DFT results

Within r2SCAN, β-Cd3TeO6 is found to have a calculated direct band gap of 1.42 eV.